tungsten diselenide, free-standing 2D crystal
functional: GGA-PBEsol
work function: 4.95 eV